Calculated properties

HSE06 predicts that tetragonal Ag<sub>2</sub>Cu<sub>2</sub>TiTe<sub>4</sub> [I-42m] ((001)-plane biaxial strain: +0.75%) has a strain normal to the (001) plane of -0.749 %. EV93 gives rhombohedral ScSbNi<sub>2</sub>O<sub>6</sub> [R3] (-1.5% biaxial (11-20) strain at constant perpendicular cell length) (remark: not the ground state) a calculated band gap of 1.3 eV.